DFT results

SiO2 (P41212), at 5 GPa; Vashishta (force field); enthalpy relative to the P6222 structure -25.75 meV/atom